wurtzite GaN doped with 25% Sc on the cation sites, (0001) film at -3% biaxial strain, one quasi-random Ga36Sc12N48 cell, uniform polarization reversal through the layered hexagonal structure
functional: r2SCAN+rVV10
remark: this method missed its lab check; real films switch at far lower fields
E_c (intrinsic, max. path slope, forward): 45.5 MV/cm
backward intrinsic coercive field (maximum-slope estimate from the switching path): 47.2 MV/cm

Zn/Si co-substituted wurtzite Al0.75Sc0.25N with cation-site fractions of 8.33% Zn and 8.33% Si, stress-free, one quasi-random Al28Sc12Si4Zn4N48 cell, uniform polarization reversal through the layered hexagonal structure
functional: DFT-PBEsol
remark: the same calculation in r2SCAN+rVV10 missed its lab check; real films switch at far lower fields
E_c (intrinsic, max. path slope, forward): 15.4 MV/cm
backward intrinsic coercive field (maximum-slope estimate from the switching path): 15.4 MV/cm

polar Pca2₁ phase of Hf0.5Zr0.5O2 with 6.25 cat.% Y and compensating vacancies on 1.56% of O sites, (111) film at +3% biaxial strain, one quasi-random Hf15Zr15Y2O63 cell, uniform polarization reversal through the tetragonal structure
functional: r2SCAN+rVV10
remark: this method missed its lab check; the tetragonal structure is distorted; real films switch at far lower fields
E_c (intrinsic, max. path slope, forward): 15.2 MV/cm
backward intrinsic coercive field (maximum-slope estimate from the switching path): 7.1 MV/cm

wurtzite AlN doped with 33.3% Sc on the cation sites, (0001) film at -1% biaxial strain, one quasi-random Al32Sc16N48 cell, uniform polarization reversal through the layered hexagonal structure
functional: DFT (LDA)
remark: the same calculation in r2SCAN+rVV10 missed its lab check; real films switch at far lower fields
E_c (intrinsic, max. path slope, forward): 23.8 MV/cm
backward intrinsic coercive field (maximum-slope estimate from the switching path): 23.7 MV/cm

polar Pca2₁ phase of ZrO2 with 6.25 cat.% Y and compensating vacancies on 1.56% of O sites, (001) film at -2% biaxial strain, one quasi-random Zr30Y2O63 cell, uniform polarization reversal with oxygen crossing the cation planes, through Pbcm
functional: DFT (LDA)
remark: the same calculation in r2SCAN+rVV10 missed its lab check; real films switch at far lower fields
E_c (intrinsic, max. path slope, forward): 17.6 MV/cm
backward intrinsic coercive field (maximum-slope estimate from the switching path): 18.5 MV/cm

polar orthorhombic (Pca21) HfO2 with Lu on 6.25% of the cation sites and Ta on 6.25% of the cation sites, stress-free, one quasi-random Hf28Lu2Ta2O64 cell, uniform polarization reversal with oxygen crossing the cation planes, through Pbcm
functional: DFT (LDA)
remark: the same calculation in r2SCAN+rVV10 missed its lab check; real films switch at far lower fields
E_c (intrinsic, max. path slope, forward): 18.6 MV/cm
backward intrinsic coercive field (maximum-slope estimate from the switching path): 18.8 MV/cm

wurtzite AlN with Ca on 4.17% of the cation sites and Zr on 4.17% of the cation sites, stress-free, one quasi-random Al44Ca2Zr2N48 cell, uniform polarization reversal through the layered hexagonal structure
functional: DFT-r2SCAN
remark: the same calculation in r2SCAN+rVV10 missed its lab check; real films switch at far lower fields
E_c (intrinsic, max. path slope, forward): 28.2 MV/cm
backward intrinsic coercive field (maximum-slope estimate from the switching path): 27.6 MV/cm

cation-deficient wurtzite Zn0.67Mg0.33O with 2.08% of cation sites vacant to compensate Sn on 2.08% of cation sites, stress-free, one quasi-random Zn30Mg16SnO48 cell, uniform polarization reversal through the layered hexagonal structure
functional: r2SCAN+rVV10
remark: this method missed its lab check; real films switch at far lower fields
E_c (intrinsic, max. path slope, forward): 4.3 MV/cm
backward intrinsic coercive field (maximum-slope estimate from the switching path): 5.8 MV/cm

polar Pca2₁ phase of Hf0.5Zr0.5O2 with 6.25 cat.% Al and compensating vacancies on 1.56% of O sites, (001) film at -1% biaxial strain, one quasi-random Hf15Zr15Al2O63 cell, uniform polarization reversal with oxygen crossing the cation planes, through Pbcm
functional: DFT-r2SCAN
remark: the same calculation in r2SCAN+rVV10 missed its lab check; real films switch at far lower fields
E_c (intrinsic, max. path slope, forward): 17.9 MV/cm
backward intrinsic coercive field (maximum-slope estimate from the switching path): 14.7 MV/cm

wurtzite GaN with Lu on 8.33% of the cation sites, (0001) film at -2% biaxial strain, one quasi-random Ga44Lu4N48 cell, uniform polarization reversal through the layered hexagonal structure
functional: r2SCAN+rVV10
remark: this method missed its lab check; real films switch at far lower fields
E_c (intrinsic, max. path slope, forward): 50.3 MV/cm
backward intrinsic coercive field (maximum-slope estimate from the switching path): 51.5 MV/cm

polar orthorhombic (Pca21) ZrO2 with Ba on 3.12% of the cation sites and compensating vacancies on 1.56% of the O sites, (111) film at +2% biaxial strain, one quasi-random Zr31BaO63 cell, uniform polarization reversal with the polar and spacer layers swapping roles
functional: DFT-PBEsol
remark: the same calculation in r2SCAN+rVV10 missed its lab check; real films switch at far lower fields
E_c (intrinsic, max. path slope, forward): 6.4 MV/cm
backward intrinsic coercive field (maximum-slope estimate from the switching path): 6.7 MV/cm

polar Pca2₁ phase of ZrO2 with 3.12 cat.% Mg and compensating vacancies on 1.56% of O sites, (001) film at -2% biaxial strain, one quasi-random Zr31MgO63 cell, uniform polarization reversal through the tetragonal structure
functional: r2SCAN+rVV10
remark: this method missed its lab check; real films switch at far lower fields
E_c (intrinsic, max. path slope, forward): 8.9 MV/cm
backward intrinsic coercive field (maximum-slope estimate from the switching path): 7.4 MV/cm

polar orthorhombic (Pca21) HfO2 with In on 6.25% of the cation sites and Nb on 6.25% of the cation sites, stress-free, one quasi-random Hf28In2Nb2O64 cell, uniform polarization reversal with the polar and spacer layers swapping roles
functional: DFT (LDA)
remark: the same calculation in r2SCAN+rVV10 missed its lab check; real films switch at far lower fields
E_c (intrinsic, max. path slope, forward): 18.9 MV/cm
backward intrinsic coercive field (maximum-slope estimate from the switching path): 19.2 MV/cm

polar orthorhombic (Pca21) Hf0.5Zr0.5O2 with Ca on 3.12% of the cation sites, compensating vacancies on 1.56% of the O sites and uncompensated vacancies on 1.56% of the O sites, stress-free, one quasi-random Zr16Hf15CaO62 cell, uniform polarization reversal with the polar and spacer layers swapping roles
functional: DFT (LDA)
remark: the same calculation in r2SCAN+rVV10 missed its lab check; real films switch at far lower fields
E_c (intrinsic, max. path slope, forward): 7.8 MV/cm
backward intrinsic coercive field (maximum-slope estimate from the switching path): 7.8 MV/cm

polar Pca2₁ phase of HfO2 with 3.12 cat.% Mg and compensating vacancies on 1.56% of O sites, (111) film at +3% biaxial strain, one quasi-random Hf31MgO63 cell, uniform polarization reversal with the polar and spacer layers swapping roles
functional: DFT (LDA)
remark: the same calculation in r2SCAN+rVV10 missed its lab check; another path to the same state is lower; real films switch at far lower fields
E_c (intrinsic, max. path slope, forward): 16.2 MV/cm
backward intrinsic coercive field (maximum-slope estimate from the switching path): 13.9 MV/cm

polar Pca2₁ phase of HfO2 with 3.12 cat.% Sr and compensating vacancies on 1.56% of O sites, stress-free, one quasi-random Hf31SrO63 cell, uniform polarization reversal with the polar and spacer layers swapping roles
functional: DFT-PBEsol
remark: the same calculation in r2SCAN+rVV10 missed its lab check; another path to the same state is lower; real films switch at far lower fields
E_c (intrinsic, max. path slope, forward): 16.8 MV/cm
backward intrinsic coercive field (maximum-slope estimate from the switching path): 14.9 MV/cm

polar Pca2₁ phase of ZrO2 with 6.25 cat.% Sc and 6.25 cat.% Nb, stress-free, one quasi-random Zr28Sc2Nb2O64 cell, uniform polarization reversal with oxygen crossing the cation planes, through Pbcm
functional: DFT-r2SCAN
remark: the same calculation in r2SCAN+rVV10 missed its lab check; real films switch at far lower fields
E_c (intrinsic, max. path slope, forward): 14.3 MV/cm
backward intrinsic coercive field (maximum-slope estimate from the switching path): 14.2 MV/cm

wurtzite ZnO doped with 16.7% Cd on the cation sites, stress-free, one quasi-random Zn40Cd8O48 cell, uniform polarization reversal through the layered hexagonal structure
functional: DFT (LDA)
remark: the same calculation in r2SCAN+rVV10 missed its lab check; real films switch at far lower fields
E_c (intrinsic, max. path slope, forward): 18.5 MV/cm
backward intrinsic coercive field (maximum-slope estimate from the switching path): 18.7 MV/cm

polar orthorhombic (Pca21) Hf0.5Zr0.5O2 with Gd on 12.5% of the cation sites, Ti on 6.25% of the cation sites and compensating vacancies on 3.12% of the O sites, stress-free, one quasi-random Hf13Zr13Gd4Ti2O62 cell, uniform polarization reversal with oxygen crossing the cation planes, through Pbcm
functional: DFT-PBEsol
remark: the same calculation in r2SCAN+rVV10 missed its lab check; the polar phase is strongly distorted; real films switch at far lower fields
E_c (intrinsic, max. path slope, forward): 15.7 MV/cm
backward intrinsic coercive field (maximum-slope estimate from the switching path): 22.2 MV/cm

polar orthorhombic (Pca21) ZrO2 with In on 3.12% of the cation sites and Ta on 3.12% of the cation sites, stress-free, one quasi-random Zr30InTaO64 cell, uniform polarization reversal through the tetragonal structure
functional: DFT-PBEsol
remark: the same calculation in r2SCAN+rVV10 missed its lab check; real films switch at far lower fields
E_c (intrinsic, max. path slope, forward): 10.5 MV/cm
backward intrinsic coercive field (maximum-slope estimate from the switching path): 11.2 MV/cm

polar Pca2₁ phase of Hf0.5Zr0.5O2 with 12.5 cat.% Lu and 12.5 cat.% Nb, stress-free, one quasi-random Hf12Zr12Lu4Nb4O64 cell, uniform polarization reversal with the polar and spacer layers swapping roles
functional: DFT-r2SCAN
remark: the same calculation in r2SCAN+rVV10 missed its lab check; another path to the same state is lower; real films switch at far lower fields
E_c (intrinsic, max. path slope, forward): 9.7 MV/cm
backward intrinsic coercive field (maximum-slope estimate from the switching path): 11.2 MV/cm

polar Pca2₁ phase of HfO2 with 3.12 cat.% In and 3.12 cat.% Ta, stress-free, one quasi-random Hf30InTaO64 cell, uniform polarization reversal through the tetragonal structure
functional: DFT-PBEsol
remark: the same calculation in r2SCAN+rVV10 missed its lab check; real films switch at far lower fields
E_c (intrinsic, max. path slope, forward): 17.3 MV/cm
backward intrinsic coercive field (maximum-slope estimate from the switching path): 18.5 MV/cm

wurtzite GaN with Mg on 12.5% of the cation sites and Si on 12.5% of the cation sites, stress-free, one quasi-random Ga36Mg6Si6N48 cell, uniform polarization reversal through the layered hexagonal structure
functional: DFT-PBEsol
remark: the same calculation in r2SCAN+rVV10 missed its lab check; real films switch at far lower fields
E_c (intrinsic, max. path slope, forward): 40.4 MV/cm
backward intrinsic coercive field (maximum-slope estimate from the switching path): 40.6 MV/cm

Pca2₁ Hf0.5Zr0.5O2 with 6.25% V on cation sites and 3.12% N on anion sites, stress-free, one quasi-random Hf15Zr15V2O62N2 cell, uniform polarization reversal through the tetragonal structure
functional: DFT-PBEsol
remark: the same calculation in r2SCAN+rVV10 missed its lab check; real films switch at far lower fields
E_c (intrinsic, max. path slope, forward): 11.1 MV/cm
backward intrinsic coercive field (maximum-slope estimate from the switching path): 15.6 MV/cm